Computed values

amorphous Lu0.6P0.4O1.9 on 4H-SiC; r²SCAN (remark: a learned potential made the glass); mass density of the insulator: 6.33 g/cc; optical permittivity of the dielectric: 2.94
Pm-3m KMgF3(100) on P4/nmm NdSF(001); r2SCAN+rVV10 with HSE06 band edges (remark: 4f levels left out); VBM of KMgF3 relative to NdSF: -1.89 eV; CBM of KMgF3 relative to NdSF: 5.85 eV
orthorhombic Ca2SnO4(010) covered by cubic MgAl2O4(111); r2SCAN+rVV10; ideal work of separation (W_sep): 2.85 J/m²; smallest cross-interface atomic separation: 1.69 angstrom; dipole-induced potential shift at the interface: -1.85 eV
monoclinic HfO2(11-1) covered by tetragonal Ti5Si4(001); r2SCAN+rVV10; smallest cross-interface atomic separation: 1.86 angstrom; dipole-induced potential shift at the interface: -0.120 eV